calcium titanate (100) covered by LaRh₂ (110)
functional: r²SCAN+rVV10
remark: this method failed a lab check: work of separation
separation work: 1.78 J m⁻²

strontium molybdate (112)–gold (001) interface
functional: r²SCAN+rVV10
remark: this method failed a lab check: a work of adhesion's change between two substrates
ideal work of separation (W_sep): 0.61 J m⁻²
min(W_sep, 2γ_metal): 0.61 J m⁻²
angle of contact: 124 deg

holmium (0001) covered by PrHg (111)
functional: r²SCAN+rVV10
separation work: 2.09 J m⁻²
smallest cross-interface atomic separation: 2.87 Å
ΔΦ (PrHg relative to Ho): 0.32 eV

P63/mmc Ta4AlC3(0001) on I41/amd Sn(110)
functional: r²SCAN+rVV10
separation work: 3.03 J m⁻²
smallest cross-interface atomic separation: 2.87 Å
ΔΦ (Ta₄AlC₃ relative to Sn): 0.39 eV

lithium fluoride (110)–ruthenium aluminide (110) interface
functional: r²SCAN+rVV10
remark: this method failed a lab check: a work of adhesion's change between two substrates
ideal work of separation (W_sep): 0.68 J m⁻²
min(W_sep, 2γ_metal): 0.68 J m⁻²
angle of contact: 138 deg

Sr-terminated strontium hafnate (101)–palladium (001) interface
functional: r²SCAN+rVV10
remark: this method failed a lab check: a work of adhesion's change between two substrates
ideal work of separation (W_sep): 1.30 J m⁻²
min(W_sep, 2γ_metal): 1.30 J m⁻²
angle of contact: 112 deg

magnesium aluminate (001)–nickel (001) interface
functional: r²SCAN+rVV10
remark: this method failed a lab check: a work of adhesion's change between two substrates
ideal work of separation (W_sep): 1.16 J m⁻²
min(W_sep, 2γ_metal): 1.16 J m⁻²
angle of contact: 127 deg

TiN(001) on VB(111) (CrB structure)
functional: r²SCAN+rVV10
ideal work of separation (W_sep): 2.51 J m⁻²
min(W_sep, 2γ_metal): 2.51 J m⁻²
angle of contact: 66 deg
interface spacing: 1.56 Å

bismuth telluride (0001) covered by Ba₃As₂O₈ (0001)
functional: r²SCAN+rVV10
separation work: 0.24 J m⁻²
smallest cross-interface atomic separation: 3.53 Å
interface dipole Δ: -0.44 eV

copper (100) covered by hafnium carbide (100)
functional: r²SCAN+rVV10
separation work: 2.34 J m⁻²
smallest cross-interface atomic separation: 2.02 Å
ΔΦ (HfC relative to Cu): -0.71 eV

barium calcium tungstate (001) covered by CaMg₂As₂ (101̄1)
functional: r²SCAN+rVV10
separation work: 1.10 J m⁻²
smallest cross-interface atomic separation: 1.95 Å
interface dipole Δ: 1.93 eV

zirconium monosilicide (210)–silver (001) interface
functional: r²SCAN+rVV10
ideal work of separation (W_sep): 2.11 J m⁻²
min(W_sep, 2γ_metal): 2.11 J m⁻²
angle of contact: 51 deg
interface spacing: 1.87 Å

Fd-3m Ge(100) on P63/mmc BaAgP(10-10)
functional: r²SCAN+rVV10
separation work: 1.29 J m⁻²
smallest cross-interface atomic separation: 2.37 Å
interface dipole Δ: 0.91 eV

HgCdTe₂ (001) [zincblende (100)] covered by ruthenium dioxide (110)
functional: r²SCAN+rVV10
remark: this method failed a lab check: work of separation
separation work: 0.60 J m⁻²

Pm-3m LaMg(110) on P63mc InN(11-20)
functional: r²SCAN+rVV10
remark: this method failed a lab check: work of separation
separation work: 2.42 J m⁻²

Ba(110) on C-ended MoC(0001) (tungsten carbide structure)
functional: r²SCAN+rVV10
ideal work of separation (W_sep): 3.29 J m⁻²
min(W_sep, 2γ_metal): 0.80 J m⁻²
angle of contact: 0 deg
interface spacing: 2.01 Å

I4/mmm Sr2ZnN2(110) on P63/mmc InSe(0001)
functional: r²SCAN+rVV10
separation work: 0.39 J m⁻²
smallest cross-interface atomic separation: 3.26 Å
interface dipole Δ: -0.85 eV

indium sulfide (001) covered by cadmium diphosphide (100)
functional: r²SCAN+rVV10
separation work: 0.54 J m⁻²
smallest cross-interface atomic separation: 2.61 Å
interface dipole Δ: -0.40 eV

B-terminated titanium diboride (0001)–ruthenium aluminide (110) interface
functional: r²SCAN+rVV10
ideal work of separation (W_sep): 4.93 J m⁻²
min(W_sep, 2γ_metal): 4.93 J m⁻²
angle of contact: 34 deg
interface spacing: 1.89 Å

P31c Si3N4(10-10) on Fm-3m Mg2Si(110)
functional: r²SCAN+rVV10
separation work: 2.12 J m⁻²
smallest cross-interface atomic separation: 1.95 Å
interface dipole Δ: 0.15 eV

hexagonal gallium nitride (101̄0) covered by yttrium antimonide (100)
functional: r²SCAN+rVV10
remark: this method failed a lab check: work of separation
separation work: 1.20 J m⁻²

lanthanum fluoride selenide (0001) covered by Sr₄As₂O (101)
functional: r²SCAN+rVV10
separation work: 1.41 J m⁻²
smallest cross-interface atomic separation: 2.16 Å
interface dipole Δ: -0.31 eV

W(110) on C-ended WC(0001) (tungsten carbide structure)
functional: r²SCAN+rVV10
ideal work of separation (W_sep): 8.58 J m⁻²
min(W_sep, 2γ_metal): 7.82 J m⁻²
angle of contact: 0 deg
interface spacing: 1.44 Å

silver metasilicate (010) covered by tantalum (110)
functional: r²SCAN+rVV10
remark: this method failed a lab check: work of separation
separation work: 3.63 J m⁻²